DFT results

Crystal; Space group; System; Functional; Remark; Result; measured
BaIrNiCu; R3m; (11-20) facet, t_film = 6.3 Å; MACE-MPA-0 (machine-learned potential); -; surface energy 1.1 J/m2; -
Ag5Se; P-62m; neutral Ag vacancy (VAg) (next to 10 Ag and 2 Se), 36-atom supercell, Ag-rich conditions; DFT-PBEsol; doubtful; formation energy 0.6 eV; -
AgTeI; C2/m; (100) facet, t_film = 10.9 Å; TM; -; electron affinity 4.9 eV; -
Pt3TeS2Se3; Cm; neutral S vacancy (VS) (site 2 of 2), calculated in a cell of 27 atoms; DFT (r2SCAN); -; density of states within about 0.4 eV of the Fermi level 0.263 states/eV per atom; -
Mn2Pt6Ni; Fmmm; (010) surface, 11.3 Å film; DFT (r2SCAN); not the ground state; work function 5.3 eV; -
Zr6MoAg; C2/m; (100) surface, 11.6 Å film; hybrid DFT (HSE06); -; calculated band gap 0.0 eV; -
Co2Cu5Al; Pmm2; -; DFT (r2SCAN); -; "lattice constant a 2.601 Å; lattice constant b 3.517 Å; lattice constant c 10.25 Å; density 8.191 g/cm³; mean distance to the nearest neighbour 2.524 Å; mean distance from Cu to its 12 nearest neighbours 2.547 Å"; -
AgPbI3; Cmc21; ultrathin sheet, 1 monolayer; r2SCAN+D3(BJ); -; formation energy -0.7 eV/atom; -
ordered Ba0.5Ca0.5SnO3; Pmn21; -; hybrid DFT (HSE06); -; "calculated widest gap near the Fermi level 3.369 eV; calculated gap between filled and empty levels 3.369 eV"; -
La3AgN; Cmcm; neutral interstitial N (N_{i}), 30-atom cell, chemical potentials of the pure elements; vdW-DF2; doubtful: it includes the strain energy of another functional's geometry; formation energy -1.6 eV; -
Yb5Cu2Cd; Fmmm; substitutional Ta impurity at the Yb site (TaYb) (3-fold site), 1 of 20 replaced; OFR2; doubtful: it includes the strain energy of another functional's geometry; substitution energy 2.8 eV; -
HfSn4S9Se; Cm; ultrathin sheet, number of layers: 2; HSEsol; -; electron affinity 5.5 eV; -
MgY6Ru5; Immm; (001) facet, t_film = 14.4 Å; DFT (r2SCAN); -; "mean distance to the nearest neighbour 2.890 Å; distance between the film's outermost nuclei 12.41 Å; shortest distance between two atoms 2.784 Å"; -
CaIn2Ir4Ge4; I-42m; -; DFT-PBEsol; -; lowest optical phonon at the zone centre (negative if imaginary) 63.80 cm⁻¹; -
ordered ZnSn0.5Ge0.5As2; I-4; (100) facet, t_film = 11.5 Å; hybrid DFT (HSE06); -; calculated band gap 0.9 eV; -
Pb3SSe2; C2/c; substitutional Te impurity at the S site (TeS), 1 of 6 replaced; DFT-PBEsol; -; calculated gap between filled and empty levels 0.174 eV; -
thallium aluminum molybdate; P-3m1; -; GW (G0W0 from r2SCAN); -; "calculated widest gap near the Fermi level 6.429 eV; calculated gap between filled and empty levels 6.429 eV"; -
SrPt2SnAs; P21/m; (100) facet, t_film = 9.1 Å; rMS-RPBEl; -; density of states within about 0.2 eV of the Fermi level 0.528 states/eV per atom; -
MgAu5Ag2; C2/m; -; DFT-PBEsol; -; density of states within about 0.4 eV of the Fermi level 0.281 states/eV per atom; -
Sc4C3; I-43d; Te substituting for Sc, 1 in 16; hybrid DFT (HSE06); -; "calculated widest gap near the Fermi level 1.143 eV; calculated gap between filled and empty levels 0.000 eV"; -
Be2H3BO5; P1; neutral H vacancy (site 1 of 3), 33-atom cell, from the pure elements; HSE06+D3(BJ); doubtful: it includes the strain energy of another functional's geometry; formation energy 3.6 eV; -
ordered InGaS1.5Se1.5; C2; (100) facet, t_film = 19.0 Å; DFT-PBEsol; -; calculated smallest direct gap 0.357 eV; -
Zr5Ge3N; P63/mcm; substitutional C impurity at the N site (CN), 1 of 4 replaced; DFT-PBEsol; -; density of states within about 0.4 eV of the Fermi level 0.472 states/eV per atom; -
CaMg2Rh; Pnma; substitutional In impurity at the Mg site (InMg), 1 of 16 replaced; DFT (r2SCAN); -; density of states within about 0.4 eV of the Fermi level 0.473 states/eV per atom; -
La3IrO7; Cmcm; -; hybrid DFT (HSE06); -; magnetic moment 0.2 μB/atom; -
Cs2GeBr3Cl2I; Cm; -; DFT (r2SCAN); -; "hole mass (harmonic mean over directions) 0.940 m_e; shear modulus (Hill average) 6.17 GPa; Young's modulus (Hill average) 15.60 GPa; energy of mixing from Cs2GeCl5I and Cs2GeBr5I in the I4mm structure 3.215 meV/atom; Poisson's ratio (Hill average) 0.264; longitudinal speed of sound in a polycrystal 2.194 km/s"; -
ZnTe; F-43m; -; DFT (r2SCAN); -; lattice constant a 6.114 Å; a = 6.103 Å (cubic)
SnPbTi2O6; I4mm; -; TASK; -; "hole mass (harmonic mean over directions) 0.781 m_e; median energy of the optical transitions 7.595 eV"; -
NbRh; P4/mmm; substitutional vanadium impurity at the Nb site, 1 of 16 replaced; DFT (r2SCAN); -; density of states within about 0.4 eV of the Fermi level 0.815 states/eV per atom; -
silicon monoselenide; Cmc21; ultrathin sheet, 1 monolayer; r2SCAN+D3(BJ); -; electron effective mass 0.38 m_e; -
Ti3WAl2; P4/mmm; substitutional Re impurity at the W site (ReW), 1 of 4 replaced; PET-OMat-S (machine-learned potential); -; substitution energy -0.8 eV; -
SiBiTe3; -; Ge substituting for Bi in a sheet, 1 in 6; DFT (r2SCAN); -; "calculated widest gap near the Fermi level 1.374 eV; calculated gap between filled and empty levels 0.000 eV"; -